DFT results

## ordered MoS$_{0.5}$Se$_{1.5}$ (P3m1, trigonal), neutral S vacancy (V$_\text{S}$), 24 atoms per supercell, pure elements as reference
GGA-PBEsol results
remark: doubtful: it includes the strain energy of another functional's geometry
E$_f$: 3.37 eV

## HfNb$_8$N$_9$ (I4$_1$md, tetragonal), two widely spaced dopants
vdW-DF-cx results
remark: doubtful: it includes the strain energy of another functional's geometry
defect–defect interaction energy (negative if attractive): 0.041 eV

## GaBS$_2$ (P-6m2, hexagonal), substitutional C impurity at the B site (C$_\text{B}$), ε$_{biaxial}$ = -1.2%, strain plane (0001) in the ordered-cell basis, C doping level 12.5%
rev-vdW-DF2 results
length of lattice vector a: 3.247 Å
c: 14.77 Å
average nearest-neighbor distance at the doped site: 1.556 Å
change in average atomic volume: -0.326 %

## Heusler LiNi$_2$Sn, (110)-oriented surface, 4.2 Å thick
GGA-PBE results
remark: doubtful
density of states within about 0.2 eV of the Fermi energy: 0.471 states/eV per atom

## hexagonal Li3P (P63/mmc), Si substituting for P, 1 in 6
MACE-MPA-0 (machine-learned potential) results
substitution energy: 2.36 eV

## RuAl$_2$ (P-3m1, trigonal), (10-10)-oriented surface, 9.9 Å thick
r²SCAN results
vacuum work function: 4.35 eV

## CuNiS$_2$ (P3m1, trigonal)
GGA-PBE results
remark: doubtful: it includes the strain energy of another functional's geometry
E$_{form}$: -0.19 eV per atom

## tetragonal WSi$_2$, neutral Si vacancy (V$_\text{Si}$), -3.6% biaxial strain in the (001) plane, 27-atom supercell
GGA-PBEsol results
mean radial displacement of the defect's first coordination shell (positive outward): -0.029 Å
largest displacement magnitude among host-lattice atoms: 0.142 Å

## ordered Ga$_{0.5}$Al$_{0.5}$InO$_3$ (Cm, monoclinic)
PBE+D3(BJ) results
average electron effective mass: 0.21 m_e

## SrCdGeTe$_4$ (P-42m, tetragonal)
PET-OMat-S+D3(BJ) (machine-learned potential) results
remark: without LO-TO splitting
highest Γ-point phonon frequency: 223 cm-1

## SnSSe (P6$_3$mc, hexagonal), two-dimensional structure, 1L
DFT-LDA results
remark: doubtful
EA: 5.58 eV

## ordered SrHf$_{0.5}$Zr$_{0.25}$Ti$_{0.25}$O$_3$ (P4/m, tetragonal)
GGA-PBEsol results
volume per atom: 13.1 Å^3/atom

## SnHfSi$_2$O$_8$ (P-1, triclinic)
TASK results
harmonic average of the effective mass of holes over crystal directions: 1.814 m_e

## HfTiC2 (R-3m)
DFT-LDA results
density of states within about 0.2 eV of the Fermi energy: 0.149 states/eV per atom

## CeCu2Ge2 (I4/mmm, No. 139), (100) face, film thickness 6.2 Å
GGA-PBEsol results
vacuum work function: 4.01 eV

## ordered Sn$_{0.25}$Ge$_{0.25}$Si$_{0.5}$O$_2$ (P1, triclinic)
rigid-ion Morse (force field) results
Debye temperature from elastic wave velocities: 300.6 K